Calculated properties

Te4Sb3AsBr4 [Cm]
functional: rVV10
remark: doubtful
electron band mass: 0.22 m0

Bi<sub>2</sub>S<sub>2</sub>BrI [Pmm2]
functional: LDA
remark: doubtful: it relaxed to a cell whose proportions differ from the given one's by over 8%
electron band mass: 0.16 m0

Mg3PbSe4 [I-42m]
functional: LDA
electron band mass: 0.48 m0

CsRbGa2O4 [I-4]
functional: r2SCAN+D4
electron band mass: 0.36 m0